* As₂BaNiV (space group I4̄m2, no. 119), Zn at the Ni position, 1 in 5: BEEF-vdW density of states within about 0.4 eV of the Fermi level 0.517 states/eV per atom, spin polarisation near the Fermi level 49.67 %, net spin moment of the cell 6.9 μB, largest spin moment on one atom 1.497 μB
* CrMnCoSi (space group F-43m), (110) surface, 5.9 Å film: PBEsol (remark: doubtful) surface energy 2.72 J/m²
* Ga₂MnPd (space group P4/mmm, no. 123), (110) face, 5.9 Å film: HSE06 (remark: doubtful: it includes the strain energy of another functional's geometry) surface energy 0.88 J/m²
* Au₃Cu₂Pd₃ (space group Immm, no. 71): HSE06 theoretical band gap 0.00 eV
* Be6NiZn (space group R-3m), (11-20) surface, 9.2 Å film: r2SCAN+rVV10 work function 5.13 eV
* Ga₂Ni₄SrY₂ (space group C2/m, no. 12): r2SCAN theoretical band gap 0.00 eV
* CdLu, slab cut parallel to the (110) plane, about 13 Å thick, with Pd for the outermost Cd: PBEsol density of states within about 0.2 eV of the Fermi level 0.706 states/eV per atom
* Ag₂AsAu₂F (space group Fdd2, no. 43), (010) face, 7.1 Å film: GAM electron affinity 5.00 eV